crystal & space group & theory & result \\
\hline
KCr3F9 & Amm2 & r2SCAN+U & mean net atomic charge of K from Bader analysis 0.94 e; mean net atomic charge of Cr from Bader analysis 1.95 e; mean net atomic charge of F from Bader analysis -0.76 e \\
Cu2MgV2O8 & C2/m & r2SCAN+U & mean net atomic charge of Cu from Bader analysis 1.28 e; mean net atomic charge of Mg from Bader analysis 1.77 e; mean net atomic charge of V from Bader analysis 2.27 e; mean net atomic charge of O from Bader analysis -1.11 e \\